Within r2SCAN, La2Cu2Sn (Cmmm) is found to have a 400–700 nm absorption cross section per volume of a sphere in water in the small-particle limit of 18 μm²/μm³ and a 700–1350 nm absorption cross section per volume of a sphere in water in the small-particle limit of 7.3 μm²/μm³.
Within r2SCAN, Ti4Mo3Ni (Pmmm) is found to have a 400–700 nm absorption cross section per volume of a sphere in water in the small-particle limit of 13 μm²/μm³ and a 700–1350 nm absorption cross section per volume of a sphere in water in the small-particle limit of 4.0 μm²/μm³.
Y3Mg2Au3Cd (Amm2) was studied in r2SCAN, where its 400–700 nm absorption cross section per volume of a sphere in water in the small-particle limit equals 24 μm²/μm³ and its 700–1350 nm absorption cross section per volume of a sphere in water in the small-particle limit equals 6.3 μm²/μm³.
Ca2Rh2Tl3 (C2/m) was studied in r2SCAN, where its 400–700 nm absorption cross section per volume of a sphere in water in the small-particle limit equals 18 μm²/μm³ and its 700–1350 nm absorption cross section per volume of a sphere in water in the small-particle limit equals 5.9 μm²/μm³.
Within r2SCAN, Rh2B (Fdd2) is found to have a 400–700 nm absorption cross section per volume of a sphere in water in the small-particle limit of 16 μm²/μm³ and a 700–1350 nm absorption cross section per volume of a sphere in water in the small-particle limit of 3.9 μm²/μm³.
Within r2SCAN, MgNiGe (I4/mmm) is found to have a 400–700 nm absorption cross section per volume of a sphere in water in the small-particle limit of 23 μm²/μm³ and a 700–1350 nm absorption cross section per volume of a sphere in water in the small-particle limit of 6.6 μm²/μm³.
Zr2Cu5Zn5 (Pmmm) was studied in r2SCAN, where its 400–700 nm absorption cross section per volume of a sphere in water in the small-particle limit equals 20 μm²/μm³ and its 700–1350 nm absorption cross section per volume of a sphere in water in the small-particle limit equals 4.6 μm²/μm³.
MgNiAl (Pnma) was studied in r2SCAN, where its 400–700 nm absorption cross section per volume of a sphere in water in the small-particle limit equals 17 μm²/μm³ and its 700–1350 nm absorption cross section per volume of a sphere in water in the small-particle limit equals 4.0 μm²/μm³.